{"formula": "Ni(dmap)2 adsorbed on Ni/Si-terminated NiSi(111)", "case": "dmap: 1-dimethylamino-2-propoxide", "xc": "rev-vdW-DF2", "remark": "some starts fell apart, so it may be short-lived", "d(Ni–O) in the adsorbate [Å]": 2.18}